DFT results

We ran HSE06 on a (010) slab of ordered In₀.₈Al₀.₂P₀.₄Sb₀.₆ [Cm] (4.4 Å film) and found that its average nearest-neighbor distance is 2.524 angstrom, its slab thickness between the outermost nuclei is 3.356 angstrom and its smallest interatomic separation is 2.287 angstrom.